Calculated properties

1. BaSr3H6N2Se12 (P-6, hexagonal): PBE (remark: doubtful: the cell and its end members may not have kept one structure) enthalpy of mixing ΔH_mix from the P-62m end members Ba2H3NSe6 and Sr2H3NSe6 1.763 meV per atom